Computed values

Crystal; Space group; Case; Method; Result; experimental value
tetragonal LaRhGa3; I4mm; neutral rhodium-on-gallium antisite (5-fold site), 25-atom cell; HSE06 hybrid DFT; DOS near E_F (about ±0.4 eV) 0.462 states/eV per atom; -
rhombohedral BaCu3S3; R-3; -; r²SCAN+SOC; DOS near E_F (about ±0.4 eV) 0.642 states/eV per atom; -
hexagonal BaPd6Si4; P-6m2; arsenic substituting for silicon (8-fold site), 1 in 12; HSE06 hybrid DFT; DOS near E_F (about ±0.4 eV) 0.339 states/eV per atom; -
Hf2NiSi2; P4/mbm; neutral Ni-on-Si antisite, 30-atom cell; HSE06 hybrid DFT; DOS near E_F (about ±0.4 eV) 0.271 states/eV per atom; -
tetragonal Sc4ZrCu; P4/mmm; -; GGA-PBEsol; DOS near E_F (about ±0.4 eV) 1.333 states/eV per atom; -
monoclinic Y2PdGa; P2_1/m; neutral palladium monovacancy, 32-atom cell; HSE06 hybrid DFT; DOS near E_F (about ±0.4 eV) 0.531 states/eV per atom; -
rhombohedral Rh3Bi2S2; R-3m; -; r2SCAN meta-GGA; DOS near E_F (about ±0.4 eV) 0.515 states/eV per atom; -
monoclinic Nb5Mo7Pt2Al2; Pm; neutral aluminum monovacancy (next to 7 Mo and 5 Nb), 32-atom cell; HSE06 hybrid DFT; DOS near E_F (about ±0.4 eV) 0.760 states/eV per atom; -
HfCoNiSi3; R3m; neutral Si vacancy (next to 3 Co and 1 Ni), 24-atom cell; r2SCAN meta-GGA; DOS near E_F (about ±0.4 eV) 0.473 states/eV per atom; -
trigonal TaCo2P2; P-3m1; tellurium substituting for phosphorus, 1 in 12; TM; DOS near E_F (about ±0.4 eV) 0.612 states/eV per atom; -
B1 neptunium monoantimonide; -; -; DFT-LDA; "DOS near E_F (about ±0.4 eV) 3.727 states/eV per atom; spin polarization near E_F 93.22 %; maximum site-projected spin moment 3.721 μ_B"; ordered moment 2.5 μB (NaCl type, for Np)
hexagonal Rh2Al5; P6_3/mmc; cobalt substituting for rhodium (9-fold site), 1 in 8; GGA-PBEsol; DOS near E_F (about ±0.4 eV) 0.193 states/eV per atom; -
C49 hafnium disilicide; Cmcm; gallium substituting for silicon (next to 6 Hf and 2 Si), 5% Ga; GGA-PBEsol; DOS near E_F (about ±0.4 eV) 0.228 states/eV per atom; -
Ti5As2S; Pbam; O substituting for S, 1 in 4; GGA-PBEsol; DOS near E_F (about ±0.4 eV) 0.756 states/eV per atom; -
tetragonal Pt9InSn2; P4/mmm; neutral tin monovacancy, 24-atom cell; SCAN+rVV10; DOS near E_F (about ±0.4 eV) 0.597 states/eV per atom; -
tetragonal Hf3TiIr12; P4/mmm; neutral hafnium monovacancy (site 2 of 2), 32-atom cell; r2SCAN meta-GGA; DOS near E_F (about ±0.4 eV) 0.754 states/eV per atom; -